When SiH$_{2}$I$_{2}$ adsorbed on Cl-terminated Ge(100)-(2×1) with one Cl per dimer atom (coverage 0.78 per nm², reacted: split into SiH2ClI (with Cl from the surface, unbound) and I (on Ge), 1 I-Si bond opened) is calculated with rev-vdW-DF2//r2SCAN+rVV10 (remark: not checked against measurements; other products may be lower), the reactive adsorption energy from the gas (negative if exothermic) is -0.70 eV.
When GaEt3 adsorbed on Si0.5Ge0.5(100)-(2×1), with one H on each dimer atom (associative (non-dissociative) adsorption at 0.82 nm⁻²) is calculated with ωB97M-V//r2SCAN+rVV10 (remark: not checked against measurements; one random arrangement of the alloy), the adsorption energy (negative if bound) is -0.75 eV.
When GaP (F-43m) (in tension along [110], other stresses relaxed) is calculated with r2SCAN, the volume change (at 30% tensile strain) is 9.9 % and the volume change (at 32.5% tensile strain) is 8.9 %.
When a freestanding polar orthorhombic (Pmn2_1) HfO$_{2}$ (100) slab with 5 cation layers (Miller indices referred to a 3.4 × 5.1 × 3.8 Å cell, clean surface) is calculated with one-shot HSE06 on r2SCAN+rVV10 orbitals and geometries (remark: not checked against measurements; the k-mesh can miss a band edge), the ionisation energy (mean of both faces) is 6.23 eV, the electron affinity (mean of both faces) is 1.71 eV and the calculated band gap (counting any surface states) is 4.52 eV.
When Al incorporated on the Ga sublattice in cubic GaSb (neutral charge state) is calculated with r2SCAN, the distance from Al to Sb (the 4 nearest Sb) is 2.67 Å and the stretching force constant between Al and Sb (the 4 nearest Sb) is 5.3 eV/Å².
We ran scalar-relativistic CCSD(T) on an isolated Ne⁰–Al⁰ atom pair (lowest-energy electronic solution found, vs. two non-interacting atoms) (remark: not checked against measurements) and found that its interaction energy (1.5 Å apart) is 3.504 eV, its interaction energy (1.6 Å apart) is 2.517 eV, its interaction energy (1.8 Å apart) is 1.407 eV, its interaction energy (2 Å apart) is 0.827 eV, its interaction energy (2.2 Å apart) is 0.484 eV and its interaction energy (2.4 Å apart) is 0.274 eV.
When an isolated Si⁰–Te⁰ atom pair (lowest electronic state found, head-on collision, vs. center-of-mass energy) is calculated with scalar-relativistic r2SCAN (remark: not checked against measurements), the distance of closest approach (at 1 eV) is 1.758 Å, the distance of closest approach (at 3 eV) is 1.700 Å, the distance of closest approach (at 10 eV) is 1.563 Å, the distance of closest approach (at 30 eV) is 1.350 Å, the distance of closest approach (at 100 eV) is 1.051 Å and the distance of closest approach (at 300 eV) is 0.801 Å.
When gaseous AlCl2(NH2) (name: amidodichloroaluminium) is calculated with CCSD(T)//ωB97X-D3(BJ), the vertical ionization energy is 10.56 eV.
When aqueous [Al(C2O4)(OH)(H2O)3] (octahedral, singlet, ligand bound by 2 carboxyl O; ligand, in any protonation state: oxalate) is calculated with B3LYP-D4/C-PCM with no outer waters, the shortest bond length from Al to the ligand's carboxyl O is 1.892 Å, the longest bond length from Al to the ligand's carboxyl O is 1.901 Å, the bond length from Al to hydroxide is 1.771 Å, the shortest bond length from Al to water is 1.963 Å and the longest bond length from Al to water is 1.994 Å.
When the etch step HBr(g) → Br (on 1 Al) + H (on 3 Al) (HBr breaking its H-Br bond) on bare Al(111) surface (1.10 nm² surface cell) is calculated with RPBE//r2SCAN+rVV10 (remark: not checked against measurements), the activation barrier (from the adsorbed state) is 0.23 eV, the transition-state energy (relative to the separated reactants) is 0.22 eV and the reverse barrier is 0.97 eV.
When the gas-phase ion-pair formation e⁻ + Hf(SiH3)Cl3 → HfCl3⁺ + SiH3⁻ + e⁻ is calculated with CCSD(T)//ωB97X-D3(BJ) (remark: not checked against measurements), the thermochemical threshold energy at 0 K is 9.07 eV.
We ran r2SCAN on H_i near the SiO$_{2}$/Si$_{0.75}$Ge$_{0.25}$(001) interface, Si$_{0.75}$Ge$_{0.25}$ strained to Si (3.9 Å into the Si0.75Ge0.25 from interface 2, bonded to 2 Si at charge +1, bonded to 1 Si at charge -1, Fermi level at the VBM of Si0.75Ge0.25, against H2 molecules) (remark: one site in one model; not checked against measurements) and found that its formation energy (charge +1) is 1.17 eV, its formation energy (charge 0) is 1.49 eV and its formation energy (charge -1) is 1.74 eV.